First-principles data

LAK on r2SCAN geometries gives an O atom (bonded to 1 In and 2 Ga; 2.48 Å from the defect) at an O vacancy holding one H (charge -1; as H on metal; the missing O was bonded to 1 In, 1 Ga and 2 Zn; nearest metals Zn at 1.4 Å, Ga at 1.6 Å, Zn at 2.3 Å, In at 2.4 Å and Ga at 3.4 Å) in amorphous oxide with a metal composition of In:Ga:Zn = 1:3:2 (remark: such values missed their lab check; a learned potential made the glass; it may ionize in a larger cell; metals trap two of the electrons, and in HSE06 such forms are almost never as stable as charge +1) a ¹⁷O quadrupole coupling constant (C_Q) of 4.45 MHz.
r2SCAN + Boltzmann transport with a constant mean free path predicts that CaPdAl (Pbcm, #57) (geometry optimized at the r²SCAN level, axis convention c < a < b) (remark: this method missed its lab check; so anisotropic that a polycrystal's value can lie far from the mean) has a low-field Hall coefficient R0 for H ∥ a at T = 295 K of 0.435 ×10⁻¹⁰ m³/C, a 295 K ordinary Hall coeff. (low field, B along b, − for electrons, + for holes) of -7.92 ×10⁻¹⁰ m³/C, a low-field ordinary Hall coefficient RH at 295 K for B ∥ c of -8.61 ×10⁻¹⁰ m³/C and an orientationally averaged weak-field ordinary Hall coefficient at 295 K of -5.36 ×10⁻¹⁰ m³/C.
ωB97X-D3(BJ) gives gaseous InBr3(NHMe2)⁺ (doublet, in loosely held pieces, cation of: tribromo(dimethylamine)indium) a zero-point energy of 2.560 eV.
optB88-vdW//rev-vdW-DF2 predicts that Ti(N(CH3)2)Cp adsorbed on Al-terminated Al3Ti(110) (remark: the same calculation in rev-vdW-DF2 missed its lab check) has an E_f (vs. Ti(s), CH4(g), NH3(g), H2(g)) of 4.62 eV.
detailed balance with unit sticking on optB88-vdW//rev-vdW-DF2 predicts that CH3CH(CH3)NCHCHNC(CH2)CH3 on Al/Ni-terminated NiAl(110) (remark: the same calculation in rev-vdW-DF2 missed its lab check on binding energies) has a log10(k_des/s⁻¹) at 200 °C of -4.8, a log10(k_des/s⁻¹) at 300 °C of -0.3 and a log10(k_des/s⁻¹) at 400 °C of 2.8.
HSE06 hybrid DFT gives a Hf atom (bonded to 6 O at 2.02 to 2.19 Å; 6.1 Å into the amorphous HfO2 from the interface) in a stack of HfO2 on gallium-terminated (001) GaAs (remark: one small model of the interface) a ground-state IAO charge of Hf of 1.52 e.
r2SCAN+rVV10 gives WF6/m-HfO2(-111) (clean surface) (molecular adsorption, coverage 0.76 nm⁻²) (remark: at best metastable, as a reacted form is lower in r2SCAN+rVV10) a total Bader charge summed over the adsorbate atoms, net of nuclear charge of -0.43 e and a shift in the local vacuum level above the surface upon adsorption of 0.80 eV.
r2SCAN+rVV10 predicts that oxygen-deficient antipolar Pbca ZrO2 with cation fractions of 12.5% Al and 6.25% Si compensated by vacancies at 3.12% of the oxygen positions (fully relaxed, single Zr26Al4Si2O62 SQS) has a volume per cation of 32.44 Å3.
ωB97X-D3(BJ) predicts that gaseous PhPO3H2⁺ (doublet, cation of: phenylphosphonic acid) has a P-O bond length (min.) of 1.457 Å, a longest P–O bond distance of 1.587 Å, an O–H bond length of 0.970 Å, a P–C bond length of 1.819 Å, a r_min(C–C bond) of 1.375 Å and a length of the longest carbon–carbon bond of 1.445 Å.
ωB97M-V/SMD//B3LYP-D4 gives the intermediate in the aqueous cleavage of the Si-F bond of Si(OH)F2-F by OH⁻ (3 further explicit waters, etchant at 1 mol/L, associative path; at this point: adduct) a Si(central)–F(leaving) Wiberg index of 0.58, a q_IAO(central Si) of 1.99 e and an IAO atomic charge on the departing F atom of -0.61 e.
ωB97M-V//ωB97X-D3(BJ) gives the unimolecular decomposition of the free TeO2 cation to O + TeO⁺ (remark: not checked against measurements) a 0 K dissociation energy of 2.20 eV.
transition-state theory on optB88-vdW//r2SCAN+rVV10 gives the reaction [C4H9S]* + Ru(EtCp)2 → EtCp* + [C4H9S]Ru(EtCp) (Ru(EtCp)2 = bis(ethylcyclopentadienyl)ruthenium) at a full inhibitor layer of butanethiol (bound by BuSH → C4H9S* + ½ H2; 5.9 per nm²) on Mo (110), bare (cell footprint 1.54 nm², gas pressure set to 10 Pa) (remark: not checked against measurements; a structure isn't fully relaxed; an inhibitor lifts off the surface, over an unknown barrier; from a constrained structure, not a true saddle; the final products' energy is unknown; with estimated vibrations) a lg(r_net / s⁻¹) per site, competing pathways excluded, T = 150 °C of -99.5, a lg(r_net / s⁻¹) per site, competing pathways excluded, T = 250 °C of -80.8 and a lg(r_net / s⁻¹) per site, competing pathways excluded, T = 350 °C of -68.0.
DD-RSH-CAM gives hydrogen at the oxygen position in cubic Dy2O3 a shortest H–Dy separation, defect charge +1 of 2.32 Å, a H displacement from the ideal lattice site, charge state +1 of 0.03 Å, a shortest H–Dy separation, defect charge -1 of 2.29 Å and a H displacement from the ideal lattice site, charge state -1 of 2.32 Å.
HSE06 hybrid DFT predicts that O on B's site beside an adatom of H in free-standing monolayer h-BN (remark: the same atoms are lower as another defect; such sites, shapes and spins missed their lab check) has a total spin moment, charge state +1 of 1 μ_B, a distance from O to the nearest N atom, charge state q = +1 of 1.37 Å, an O Bader charge, charge state +1 of -0.30 e, a distance from H to the nearest N atom, charge state q = +1 of 1.00 Å, a H Bader charge, charge state +1 of 0.38 e and a total spin moment, charge state 0 of 0.0 μ_B.
r2SCAN+rVV10 gives an inhibitor layer of bis(dimethylamino)dimethylsilane (bound by SiMe2(NMe2)2 + H* → SiC4H12N* + C2H7N) on β-Si3N4(0001) surface with OH and NH densities of 6.0 and 6.0 nm⁻², respectively (surface cell area 1.50 nm²) (remark: this method missed its lab check on layers' densities and losses; the slab has a lower form) a reaction energy per molecule for raising the grafting density from 0 to 0.7 nm⁻² of -1.19 eV, a reaction energy per molecule for raising the grafting density from 0.7 to 1.3 nm⁻² of -1.13 eV, a reaction energy per molecule for raising the grafting density from 1.3 to 2 nm⁻² of -1.16 eV and a reaction energy per molecule for raising the grafting density from 2 to 2.7 nm⁻² of 0.19 eV.
PBEsol ΔSCF on r2SCAN+rVV10 geometries gives a Cl atom (bonded to In of the surface) of the adsorbed product of the step HfCl4 → HfCl3* + Cl* on clean (110) surface of InP (surface concentration Γ = 0.68 nm⁻²) (remark: not checked against measurements; the product may have lower forms) a ΔEB(Cl 2p3/2) relative to Hf-bonded Cl in HfCl4 gas of -3.55 eV.
r2SCAN-D4//ωB97X-D3(BJ) gives the gas-phase ion-pair formation e⁻ + Ta(NtBu)(OH)2 → Ta(OH)2⁻ + NtBu⁺ (rearranged) + e⁻ (remark: not checked against measurements) a 0 K thermochemical limit for the reaction of 11.35 eV.
r2SCAN meta-GGA gives an O atom (bonded to 2 In, 1 Ga and 1 Zn; 4.00 Å from the defect) at interstitial H (charge +1; as a hydroxyl; nearest metals In at 2.6 Å, In at 2.7 Å, Zn at 2.7 Å, Zn at 2.8 Å and Zn at 3.0 Å) in amorphous oxide with a metal composition of In:Ga:Zn = 2:1:2 (remark: such values missed their lab check; a learned potential made the glass; the sign means little, as η is near 1) a ¹⁷O quadrupole coupling constant (C_Q) of 1.08 MHz and a quadrupole asymmetry parameter η of 0.99.
rev-vdW-DF2 gives the elementary step CH3N(CH2)CH2CN(CH)CH3* → CH3N(CH)CH2CN(CH)CH3* + H* at the Al/Co-terminated (110) surface of CoAl a C-H bond length in the transition state (breaking bond) of 1.62 Å, an imaginary frequency of the transition state (magnitude, rigid slab) of 782 1/cm, a Bader charge on the adsorbate in the transition state (net) of -1.41 e and a ZPE difference between transition state and initial state of -0.16 eV.
transition-state theory on HSE06-D3(BJ)//r2SCAN+rVV10 with a ωB97M-V cluster correction predicts that the reaction Si-H* + SiHCl3 → Si-Cl* + SiH2Cl2 (ligand's swap with surface hydrogen) on Si(100)-(2×1), with one H on each dimer atom (1.18 nm² cell) (remark: not checked against measurements) has a log10 of the pseudo-first-order rate constant (s⁻¹) for reaction of a free site with the gas at 1 Torr and 100 °C of -17.1, a log10 of the pseudo-first-order rate constant (s⁻¹) for reaction of a free site with the gas at 1 Torr and 200 °C of -13.1, a log10 of the pseudo-first-order rate constant (s⁻¹) for reaction of a free site with the gas at 1 Torr and 300 °C of -10.5, a log10 of the pseudo-first-order rate constant (s⁻¹) for reaction of a free site with the gas at 1 Torr and 400 °C of -8.7, a log10 of the first-order rate constant in s⁻¹ for barrier crossing from the adsorbed state at 100 °C of -10.8 and a log10 of the first-order rate constant in s⁻¹ for barrier crossing from the adsorbed state at 200 °C of -5.8.
r2SCAN+rVV10 gives BuNH2 adsorbed on TiN(111), with a full layer of O in the places of the next N, and H on one O in three (molecular adsorption, coverage 1.08 nm⁻²) (remark: an idealized termination; at best metastable, as a reacted form is lower in r2SCAN+rVV10) a substrate deformation energy E_def,sub of 0.43 eV, a distortion energy of the adsorbate, E_dist,ads of 0.04 eV, an interaction energy of the deformed adsorbate and surface of -1.61 eV and a ΔEc,nl on adsorption (nonlocal dispersion term) of -0.41 eV.
r2SCAN+rVV10 gives the band of the O-H stretch of OH bonded to Hf (the 3rd highest in wavenumber of 3 such; one mode per cell) at the reacting site before the step Hf-O-H* + SiCl4 → Hf-O-SiCl3* + HCl (earlier: HfCl4 binds at O-H and loses Cl as HCl, then H2O replaces the grafted group's Cl with OH, releasing HCl (three times)) on hydroxylated (101) face of α-cristobalite SiO2 with 4.9 OH nm⁻² present as single silanols (1.6 nm² surface cell) an average length of the stretching bonds of 0.962 Å and a Cartesian interatomic force constant along the bond of 49.6 eV/Å².
r2SCAN meta-GGA predicts that the inclusion of four cubically stacked layers on (0001) in CdS (P63mc) (both faces together, repeated every 54 Å) (remark: not checked against measurements) has a calculated bandgap narrowing of 0.054 eV, a ΔEv relative to the perfect crystal of 0.021 eV and a CBM shift relative to the perfect crystal of -0.033 eV.
transition-state theory on r2SCAN+rVV10 (no better than guessing on published processes) predicts that the initial uptake of dichlorobis(cyclopentadienyl)hafnium with no inhibitor on clean copper (111) versus OH-terminated amorphous SiO2 (4.1 OH/nm²) (precursor pressure at the surface 10 Pa) (remark: this method missed its lab check on sticking probabilities; first steps on ideal surfaces, not a film's selectivity; one patch of a glass that a learned potential made; the limits are for a further step that takes 1 s or no time; the reference surface relaxed to a lower form; the slab has a lower form; this approach missed its lab check on selectivity; uptake on Cu(111) may be too high; uptake on SiO2 may be too low) has a lower limit of log10 of the uptake-rate ratio Cu(111)/SiO2 at 150 °C of -3.1, a lower limit of log10 of the uptake-rate ratio Cu(111)/SiO2 at 250 °C of -2.4, a lower limit of log10 of the uptake-rate ratio Cu(111)/SiO2 at 350 °C of -1.7, an upper limit of log10 of the uptake rate on Cu(111) over that on SiO2 at 150 °C of 2.0, an upper limit of log10 of the uptake rate on Cu(111) over that on SiO2 at 250 °C of 3.0 and an upper limit of log10 of the uptake rate on Cu(111) over that on SiO2 at 350 °C of 3.4.
HSE06 on r2SCAN+rVV10 geometries predicts that α-PbO2-type TiO2 with 4 Sc and 4 Sb both substituting for Ti per 8 formula units (lowest-energy arrangement identified, zero stress, space group P2/c) (remark: not checked against measurements; the α-PbO2-type cell's phonons weren't tested) has a calculated energy band gap of 4.78 eV.
CCSD(T)//ωB97X-D3(BJ) predicts that the gas-phase ion-pair formation e⁻ + CF2ClBr → CF2Cl⁺ + Br⁻ + e⁻ (remark: not checked against measurements) has a 0 K thermochemical limit for the reaction of 7.99 eV.
r2SCAN+rVV10 gives HF adsorbed on fluorinated anatase TiO2(101), with 5.2 terminal F and 5.2 bridging F per nm² (coverage 0.86 per nm², intact) (remark: not checked against measurements) an adsorption energy (negative if bound) of -0.26 eV.
ωB97M-V//ωB97X-D3(BJ) predicts that the gas-phase dissociative ionization e⁻ + SnMeF → SnMe + F⁺ + 2 e⁻ (remark: not checked against measurements) has a 0 K thermochemical limit for the reaction of 22.51 eV.
ωB97M-V//ωB97X-D3(BJ) gives the electron-attachment-induced fragmentation of vapor-phase MoF3(NH2) into MoF2(NH2)⁻ and neutral F (remark: not checked against measurements; a ground state's spin is unsure) a 0 K thermochemical limit for the reaction of 3.81 eV.
ωB97M-V//ωB97X-D3(BJ) predicts that the gas-phase electron-impact dissociative ionization e + BH2(SiH3) → BH2⁺ + SiH3 + 2e (remark: not checked against measurements) has a 0 K thermochemical limit for the reaction of 11.88 eV.
scalar-relativistic r2SCAN predicts that the isolated neutral Fe–Pd diatomic system (lowest-lying state found, unrestricted orbitals) has a ⟨S²⟩(R = 1.3 Å) of 2.02, a ⟨S²⟩(R = 1.4 Å) of 6.02, a ⟨S²⟩(R = 1.5 Å) of 6.03, a ⟨S²⟩(R = 1.6 Å) of 6.04, a ⟨S²⟩(R = 1.8 Å) of 6.05 and a ⟨S²⟩(R = 2 Å) of 6.08.
scalar-relativistic r2SCAN gives an isolated pair of neutral Al and Ru atoms (lowest electronic state found, spin-unrestricted) a ⟨S²⟩(R = 1.1 Å) of 0.76, a ⟨S²⟩(R = 1.2 Å) of 0.76, a ⟨S²⟩(R = 1.3 Å) of 0.76, a ⟨S²⟩(R = 1.4 Å) of 0.76, a ⟨S²⟩(R = 1.5 Å) of 0.78 and a ⟨S²⟩(R = 1.6 Å) of 0.81.